YGa contact on BAs (110) by r2SCAN -> specific interfacial energy -0.93 J m⁻²